Calculations on an O atom (in C3H8AlO2; bonded to H and Al) of the adsorbed product of the step O-AlMe(OiPr)* + H2O → O-Al(OH)(OiPr)* + CH4 (earlier: AlMe2(OiPr) monomer binds at O-H and loses Me as CH4) on (101)-oriented α-cristobalite SiO2 with a single-silanol surface concentration of 4.9 × 10¹⁴ cm⁻² (adsorbate coverage of 0.61 per nm²) with PBEsol ΔSCF on r²SCAN+rVV10 geometries (remark: its lab check passed, but had no case like this; the product may have lower forms) yield a binding energy Eb of the oxygen 1s level with respect to the vacuum level of the surface without adsorbates (calibrated to one measured line) of 537.30 eV and an O 1s binding energy shift relative to the substrate peak of -0.64 eV.